Task: estimate the harmonic transition-state theory on RPBE//rev-vdW-DF2 result for the splitting of the cyclic adsorbate CH₂CH₂CHCHCH into adsorbed CpH and one hydrogen adatom on the aluminum-terminated (100) facet of RuAl.
Answer: log10 k_fwd (s⁻¹) at 200 °C 0.6, log10 k_fwd (s⁻¹) at 300 °C 2.7, log10 k_fwd (s⁻¹) at 400 °C 4.3 and log₁₀(k_−1/s⁻¹), reverse step, per site with θ = 1 for each reacting adsorbate, T = 300 °C 3.1

Task: estimate the PW6B95-D3(BJ)//ωB97X-D3(BJ) result for the formation of MoH(O)(OH)Cl₂ from MoO₂Cl₂ and H₂ via gas-phase addition (remark: not checked against measurements).
Answer: reaction enthalpy ΔHr (298 K) 61.8 kJ/mol

Q: What does a collision-limit estimate on r²SCAN-D4//PBE0-D3(BJ) give for the gas-phase reaction [V(NHMe)4]2 → 2 V(NHMe)4 (remark: not checked against measurements; a ground state's spin is unsure; at the collision or kT/h limit)?
A: The upper-limit estimate of log10(k∞ / s⁻¹) at T = 200 °C is 13.0.

Q: What does ωB97M-V//ωB97X-D3(BJ) give for gaseous RuBr(CO)2 (name: bromodicarbonylruthenium)?
A: The change in cation energy upon geometry optimization from the neutral structure is -0.76 eV and the change in anion energy upon geometry optimization from the neutral structure is -0.18 eV.

Q: What does PBE0-D3(BJ) give for the gas-phase reaction InI3 → InI2 + I?
A: The R(In-I_LG) in the reactant, LG = leaving group is 2.639 angstrom, the sum of Wiberg-Mayer bond orders to the leaving ligand is 1.05, the k_rel (relaxed force constant) of the bond undergoing dissociation is 155 N/m, the Σq_Bader over the atoms of the leaving ligand, reactant state is -0.38 e and the De to unrelaxed fragments is 278 kJ/mol.

Task: estimate the DFT-r2SCAN result for an isolated 1.78 nm thick (101) slab of tetragonal tungsten silicide (space group #139) (atomic layers: 18, termination: Si on W (both surfaces), as-cut outer layer spacing: 0.99 Å, temperature: 300 K, current direction: [010], projection: atomic spheres).
Answer: relative contribution of atomic layer 1 from the top (silicon) to the ballistic conductance 3.4 %, relative contribution of atomic layer 2 from the top (tungsten) to the ballistic conductance 21.4 %, relative contribution of atomic layer 3 from the top (silicon) to the ballistic conductance 0.9 %, relative contribution of atomic layer 4 from the top (silicon) to the ballistic conductance 1.2 %, relative contribution of atomic layer 5 from the top (tungsten) to the ballistic conductance 13.5 % and relative contribution of atomic layer 6 from the top (silicon) to the ballistic conductance 0.8 %

Task: estimate the scalar-relativistic Hartree-Fock result for a two-atom system of uncharged S and Lu in free space (lowest electronic state found, relative to the separated-atom limit) (remark: not checked against measurements).
Answer: energy relative to the separated atoms at R = 2 Å -2.321 eV

Task: estimate the r²SCAN+rVV10 result for the band of the bend of OH bonded to Si (mixed with the Si-O stretch of OH bonded to Si; motion of the slab's own bonds; the lower in wavenumber of 2 such; one mode per cell) at the reacting site before the step O-H* + Si(nPr)Cl3 → O-Si(nPr)Cl2* + HCl on a-SiO₂ (4.1 OH/nm²) (1.5 nm² surface cell) (remark: such values missed their lab check in r2SCAN+rVV10; one small patch, and a learned potential made the glass; less sure, as it couples to atoms that were held).
Answer: harmonic vibrational frequency 830 1/cm

Q: What does r²SCAN with semicore states give for an O atom (bonded to 2 Ga and 1 Zn at 1.85 to 1.92 Å) (the 2nd highest in coupling of 3 such) in a-In–Ga–Zn–O with cation ratio In:Ga:Zn = 1:3:2 (quenched structure 7, no defects) (remark: such values missed their lab check; a learned potential made the glass)?
A: The C_Q (e²qQ/h) of ¹⁷O is 4.28 MHz.

Task: estimate the rev-vdW-DF2 result for Ru(0001) with adsorbed CCCHCHCCC.
Answer: q_ads (Bader) -1.54 e, adsorption-induced work function change at a coverage of one adsorbate per 1.02 nm² -0.48 eV and wavenumber of the stiffest harmonic adsorbate mode 3046 1/cm

Q: What does DFT-r2SCAN give for the bound H–vacancy pair, with the vacancy on the Ti site, in orthorhombic titanium monosilicide (space group #62) (remark: not checked against measurements)?
A: The log10 of the vacancy concentration per host atom required to trap 50% of the H at 100 °C is -4.2, the log10 of the vacancy concentration per host atom required to trap 50% of the H at 400 °C is -2.5 and the log10 of the vacancy concentration per host atom required to trap 50% of the H at 800 °C is -1.8.

Q: What does PBE0-D3(BJ) on r²SCAN+rVV10 geometries give for the reaction Si-O + H2 → Si-H + H-O of one molecule with one Si-O bond in porous organosilicate glass (SiCOH) with two methyl groups to three Si (modelled as Si27C18O45H54) (at one 1.61 Å bond picked as typical, with the attacked Si bonded to 4 O, and the leaving O to 2 Si at an angle of 143° to the bond) (remark: barely checked against measurements; the glass is a bond-switching model; probably about 0.2 eV too low, to judge by coupled cluster on molecules)?
A: The ETS (vs. free gas + empty glass) is 2.64 eV and the Ea (from the molecule's lowest state next to the bond) is 2.73 eV.

Q: What does DFT-r2SCAN give for H_i defect in amorphous In-Ga-Zn oxide, cation ratio In:Ga:Zn = 10:1:1 (N = 177 atoms, sample 7) (remark: a learned potential made the glass; not checked against measurements; the RPA puts such levels lower in energy; the trap may ionise in a larger cell)?
A: The trap depth below EC of the (+1/-1) level, with the energetically preferred site taken for each charge is -0.83 eV.

Q: What does DFT-r2SCAN give for C_O in cuprite (red copper oxide)?
A: The C–Cu nearest-neighbour bond length for charge -2 is 1.82 angstrom and the off-center distance of the C dopant, charge state -2 is 0.02 angstrom.

Q: What does r²SCAN-D4//ωB97X-D3(BJ) give for gas-phase NH₂⁺ formation via e⁻ + Si(NH₂)₃ → Si(NH₂)₂ + NH₂⁺ + 2e⁻ (remark: not checked against measurements)?
A: The 0 K thermochemical limit for the reaction is 13.59 eV.

Q: What does RPBE on r²SCAN+rVV10 geometries give for one K atom on free-standing monolayer InSe with one Se vacancy in the upper face (remark: the same calculation in r2SCAN+rVV10 missed its lab check)?
A: The Eb at the lowest-energy site, relative to the free atom (positive = bound) is 1.89 eV, the transition-state energy relative to the isolated atom, for passage through the sheet is 1.46 eV, the lowest-energy-site energy with respect to an adatom on the pristine monolayer is -0.61 eV and the ΔETS for passing through the sheet (ref. adatom on pristine sheet) is 2.74 eV.

Q: What does r²SCAN with HSE06 band edges give for Fᵢ in cubic carbon (space group #227) (chemical potentials referenced to the elemental phases) (remark: a lower state may be missing; not checked against measurements)?
A: The formation energy ΔEf with the Fermi level at the center of the bandgap is 10.67 eV and the equilibrium charge state for a mid-gap Fermi level is 1 e.

Task: estimate the r²SCAN+rVV10 result for w-GaN (uniform switching path through layered-hexagonal, (0001) film, ε_biax = +3%) (remark: this method missed its lab check; real films switch at far lower fields).
Answer: Ec (intrinsic, max. path slope, forward) 34.8 MV/cm and homogeneous-switching coercive field from the path's steepest slope, backward 34.8 MV/cm

Task: estimate the LC-ωPBE-D3(BJ)/SMD//B3LYP-D4 result for the aqueous cleavage of the Ge-O bond of GeF3-OSiH3 (a cluster model of SiGe's oxide) by H2O2 (keeping its O-O bond) (3 further explicit waters, etchant at 1 mol/L, associative path) (remark: this method missed its lab check; in ωB97M-V/SMD it lies below a neighboring minimum, so is no barrier from that side).
Answer: TS3 free energy referenced to the free reactants (H transfer, 25 °C) -13.1 kJ/mol

Q: What does LAK give for Ca (space group Im-3m) (remark: not checked against measurements; the lattice has imaginary phonons at 295 K in one or more functionals)?
A: The total Fermi surface area, summed over both spins is 28.5 Å⁻², the ⟨vF⟩ is 5.92 ×10⁵ m/s and the density of states at the Fermi level is 1.38 states/(eV atom).

Q: What does DFT-HSE06 give for O-site N in an o-phase Hf₀.₅Zr₀.₅O₂ capacitor with W(001) top and bottom electrodes (1.8 Å from the outermost atomic plane of the electrode at interface 2, coordinated by 1 W and 2 Zr, 7.5×10¹³ cm⁻²) (remark: one site in one model)?
A: The Bader electron transfer from the defect to the electrode is -0.22 and the net Bader charge of the N atom is -1.57 e.

Q: What does DFT-HSE06 give for an N dangling bond (backed by three Ga) with added H near the interface of Al2O3 on GaN(0001) (1.3 Å into the GaN from interface 2, the N face, (000-1), of GaN against Al2O3) (remark: one site in one model; a lower structure may be missing; not checked against measurements)?
A: The binding energy (positive if bound) relative to interstitial H 5.1 Å into the GaN (Fermi level at the VBM of GaN) is 1.76 eV, the binding energy (positive if bound) relative to interstitial H 5.1 Å into the GaN (Fermi level at mid-gap of GaN) is 3.11 eV and the binding energy (positive if bound) relative to interstitial H 5.1 Å into the GaN (Fermi level at the CBM of GaN) is 2.42 eV.

Task: estimate the LDA on r²SCAN+rVV10 geometries result for a substrate-free HfO₂ film 5 cation layers thick, cut parallel to the (111) plane of the monoclinic P21/c crystal (NH₃ uptake: 3 per 49 Å² per face) (remark: not checked against measurements).
Answer: surface energy per unit area (mean of both faces, relative to the crystal and free NH3 at 0 K) 0.20 J m⁻², excess energy over the bulk monoclinic (P21/c) polymorph and free NH₃ molecules at 0 K 60.9 meV per cation and average adsorption energy E_ads per NH₃ molecule, referenced to the clean slab (negative if favourable) -1.459 eV

Q: What does HSE06 on r²SCAN geometries give for an O atom (bonded to 2 In and 2 Zn; 2.62 Å from the defect) at an O vacancy (charge +2; the missing O was bonded to 1 In and 4 Zn; nearest metals Zn at 2.0 Å, Zn at 2.0 Å, In at 2.3 Å, Zn at 2.8 Å and Zn at 2.9 Å) in a-In-Zn-O (cation ratio In:Zn = 1:3) (remark: such values missed their lab check; a learned potential made the glass; the sign means little, as η is near 1)?
A: The C_Q (e²qQ/h) of ¹⁷O is 2.19 MHz.